1. a shorted capacitor of polar (Pca21) HfO2 (001) between VO2-ended SrVO3(001) electrodes, 8 cation planes thick, cubic perovskite SrVO3 strained to fit the film, abrupt single-domain model, polarization counted from cubic fluorite: PBEsol with a finer k-mesh on r2SCAN+rVV10 geometries (remark: the same calculation in HSE06 missed its lab check; the electrode is strained by up to 7.2%; an electrode reconstructed; sensitive to spin) hole Schottky barrier height with polarization pointing toward the interface 1.49 eV
2. shorted FeCAP made of (001)-oriented Pca21 HfO2 and (111)-oriented, nitrogen-terminated ZrN electrodes, 8 cation planes thick, rock-salt ZrN strained to fit the film, abrupt single-domain model, polarization counted from cubic fluorite: r2SCAN+rVV10 (remark: the same calculation in HSE06 missed its lab check; the electrode is strained by up to 6.9%; an electrode reconstructed) hole Schottky barrier height with polarization pointing toward the interface 1.04 eV
3. a shorted capacitor of polar (Pca21) ZrO2 (001) between Rh(111) electrodes, 8 cation planes thick, fcc Rh strained to fit the film, abrupt single-domain model, polarization counted from cubic fluorite: RPBE on r2SCAN+rVV10 geometries (remark: the same calculation in HSE06 missed its lab check) hole Schottky barrier height with polarization pointing toward the interface 1.60 eV